Computed values

DFT (r2SCAN) run on O impurity in the coherent twin boundary (Σ3 [1-10](111) symmetric tilt) of FCC Ir, solute in place of Ir, solute density per area 3.12 nm⁻² finished: shortest O-Ir distance = 1.98 Å, Bader charge of the O solute = -0.85 e, expansion normal to the boundary, relative to the clean one = -0.03 Å